Calculated properties

crystal & space group & theory & result \\
\hline
Fe$_2$Nb$_3$V$_4$ & P$\bar{1}$ & r²SCAN & μ$_{0M}$ 0.19 T; spin polarization at E$_F$ 33 % \\
Br$_6$CaInPu & P$\bar{3}$1c & r2SCAN+U & μ$_{0M}$ 0.17 T \\
CuHgO$_5$Pu & C2/c & r²SCAN & μ$_{0M}$ 0.097 T \\
B$_4$Eu$_2$Rh$_5$ & Fmmm & r²SCAN & μ$_{0M}$ 1.01 T; spin polarization at E$_F$ 72 % \\